Formula & System & Method & Remark & Reaction energy per molecule relative to the uncoated surface and gas-phase molecules (negative = favorable) [eV] \\
\hline
clean aluminum (111) surface & ordered monolayer of the amine C8H19N (R-NH2 → RNH2*, R = octyl), molecules packed at 3.63 per nm², 1 to a cell & BEEF-vdW on rev-vdW-DF2 geometries & not checked against measurements; a thicker slab binds a little more weakly & -0.99 \\